DFT results

Task: estimate the r2SCAN result for SSb2Se2 in P2_1/m, No. 11.
Answer: density ρ 5.12 g cm⁻³, energy relative to competing phases 28 meV per atom and cohesive energy per atom 2.88 eV/atom

Task: estimate the r2SCAN result for Pd3InSnS2 in R-3m.
Answer: density ρ 7.68 g cm⁻³, energy relative to competing phases 104 meV per atom, cohesive energy per atom 3.90 eV/atom and DOS at EF 0.49 per eV per atom

Task: estimate the r2SCAN result for BaCsGaNi in Cmcm, No. 63.
Answer: density ρ 3.72 g cm⁻³, cohesive energy per atom 2.77 eV/atom and DOS at EF 0.865 per eV per atom

Q: What does r2SCAN+rVV10 give for SSe2Zr in P2_1/m, No. 11?
A: The density ρ is 5.13 g cm⁻³, the energy relative to competing phases is -22 meV per atom and the cohesive energy per atom is 4.95 eV/atom.

Task: estimate the r2SCAN+rVV10 result for GaNbF6 in R-3.
Answer: density ρ 4.01 g cm⁻³, energy relative to competing phases 82 meV per atom and cohesive energy per atom 4.85 eV/atom

Q: What does r2SCAN give for CdH6OsSr in F-43m, No. 216?
A: The density ρ is 6.90 g cm⁻³, the energy relative to competing phases is 37 meV per atom and the cohesive energy per atom is 3.11 eV/atom.

Q: What does r2SCAN give for PtGaAl in P4/nmm?
A: The density ρ is 9.36 g cm⁻³, the energy relative to competing phases is 1 meV per atom, the cohesive energy per atom is 4.85 eV/atom and the DOS at EF is 0.36 per eV per atom.

Task: estimate the r2SCAN result for Na2O2 in P-62m, No. 189.
Answer: density ρ 2.69 g cm⁻³ and cohesive energy per atom 3.16 eV/atom
When Na2O2 (P-62m) is measured, the density is 2.61 g/cm³.

Q: What does r2SCAN+rVV10 give for GeH6K2Sn in P2_1/m, No. 11?
A: The density ρ is 2.70 g cm⁻³, the energy relative to competing phases is 17 meV per atom and the cohesive energy per atom is 2.50 eV/atom.

Q: What does r2SCAN give for AgNNi2Pd in P4/mmm, No. 123?
A: The density ρ is 9.48 g cm⁻³, the cohesive energy per atom is 4.15 eV/atom and the DOS at EF is 0.474 per eV per atom.

Task: estimate the PBEsol result for CaGa2Pt2 in I4/mmm, No. 139.
Answer: density ρ 10.11 g cm⁻³ and DOS at EF 0.43 per eV per atom

Q: What does r2SCAN+rVV10 give for Cs2Hf2O5 in C2/m, No. 12?
A: The density ρ is 6.50 g cm⁻³ and the cohesive energy per atom is 6.31 eV/atom.

Q: What does r2SCAN give for K3Ga4Al5 in I-4m2?
A: The density ρ is 2.96 g cm⁻³, the energy relative to competing phases is -6 meV per atom and the cohesive energy per atom is 2.79 eV/atom.

Q: What does r2SCAN give for BC5Ca in C2, No. 5?
A: The density ρ is 2.44 g cm⁻³, the energy relative to competing phases is -9 meV per atom, the cohesive energy per atom is 6.84 eV/atom and the DOS at EF is 0.19 per eV per atom.

Q: What does PBEsol give for Li2WO4·H2O in P2_1, No. 4?
A: The density ρ is 3.78 g cm⁻³.

Task: estimate the r2SCAN result for Mg3Sr2Zn in P6_3/mmc, No. 194.
Answer: density ρ 3.04 g cm⁻³, energy relative to competing phases 25 meV per atom, cohesive energy per atom 1.82 eV/atom and DOS at EF 0.56 per eV per atom